Co2CrSe4 [P-42m] was studied in vdW-DF-cx (remark: doubtful: it includes the strain energy of another functional's geometry), where its ΔE_f equals -0.24 eV/atom. InB3P2Sb2 [P3m1, trigonal] was studied in PBEsol, where its ΔE_f equals 0.26 eV/atom. Ca2CdSi [Fm-3m, cubic] was studied in TM, where its ΔE_f equals -0.35 eV/atom. Within HSE06, TaCuAl [I4mm] (remark: doubtful: it includes the strain energy of another functional's geometry) is found to have a ΔE_f of -0.22 eV/atom. Ta3NbW2C3 [P3m1, trigonal] was studied in r2SCAN, where its ΔE_f equals -0.48 eV/atom. Within LDA, Na2InPS4 [I-42m] (remark: doubtful: it includes the strain energy of another functional's geometry) is found to have a ΔE_f of -0.72 eV/atom. Rb3AgI4 [Cmmm] was studied in LDA (remark: doubtful: it includes the strain energy of another functional's geometry), where its ΔE_f equals -1.33 eV/atom. Within HSE06, BaAgO2 [P4/mmm, tetragonal] is found to have a ΔE_f of -1.41 eV/atom. Within r2SCAN+D3(BJ), LaFCl2 [P63/mmc, hexagonal] is found to have a ΔE_f of -3.39 eV/atom. TaIrAuNi [I-4m2] was studied in PBEsol, where its ΔE_f equals -0.32 eV/atom. Ga3InAs2Sb2 [Pmm2, orthorhombic] was studied in r2SCAN, where its ΔE_f equals -0.29 eV/atom. SrGaTaS5 [C2/c, monoclinic] was studied in r2SCAN+D3(BJ), where its ΔE_f equals -1.39 eV/atom. NiSn2 [Fm-3m] was studied in SevenNet-0 (machine-learned potential), where its ΔE_f equals -0.20 eV/atom. Within SOGGA, AlB4N3P2 [Cm, monoclinic] is found to have a ΔE_f of -0.55 eV/atom. Ca2RhNiGe2 [P-4m2] was studied in HSE06, where its ΔE_f equals -0.64 eV/atom. Within PBEsol, Pb2HgSeTe2 [P1, triclinic] is found to have a ΔE_f of -0.28 eV/atom. Sc2InAlN4 [R-3m, rhombohedral] was studied in r2SCAN, where its ΔE_f equals -1.37 eV/atom. Within RPA@r2SCAN, Sr2PdPtH8 [C2/m] is found to have a ΔE_f of -0.46 eV/atom. SnCo3Ge2 [P6/mmm] was studied in MS0, where its ΔE_f equals -0.28 eV/atom. Within r2SCAN, V5Ir [Cmmm, orthorhombic] is found to have a ΔE_f of -0.36 eV/atom. Cd4Bi6O13 [Amm2, orthorhombic] was studied in PBEsol, where its ΔE_f equals -1.15 eV/atom. Within LDA, Bi3SbTe6 [Pm, monoclinic] is found to have a ΔE_f of -0.19 eV/atom. Ag2CdSiSeTe3 [Cm] was studied in PET-OMat-S (machine-learned potential), where its ΔE_f equals -0.22 eV/atom. GeTiO4 [P21/c, monoclinic] was studied in rev-vdW-DF2 (remark: doubtful: it includes the strain energy of another functional's geometry), where its ΔE_f equals -2.50 eV/atom.